Within r²SCAN, Fe$_{4}$CoAl$_{2}$ (R3m) is found to have a largest atom-resolved magnetic moment of 2.82 μ_B, a saturation magnetization of 1.51 T, a magnitude of the spin polarization at the Fermi level of 49 % and a lowest energy among non-FM spin configurations, referenced to FM of 8 meV per magnetic atom.
NaRh$_{2}$Sn (P6$_{3}$/mmc) (no spin) was studied in r²SCAN, where its atomic volume equals 18 Å³/atom.
Within RPBE, Fe$_{2}$TiSi(110) (Fm-3m) (remark: on (110), next to Fe, Si and Ti) is found to have a DFT-RPBE energy of side-by-side N$_{2}$ dissociation products of -1.60 eV.
Within r²SCAN, Ti$_{2}$GaSi$_{3}$ (Amm2) is found to have an average vacancy-set energy of 1.62 eV.